Computed values

With DFT-LDA, we obtain for a 2D sheet of I1 O1 Y1 (#129) (1 layer) an IP of 6.46 eV.